When CCHC(C)CH(C)O* → CCHC(C)CHO* + C* on Ru(101̄1) is calculated with optB88-vdW//rev-vdW-DF2 (remark: not checked against measurements), the reaction energy (each species adsorbed separately) is -1.08 eV.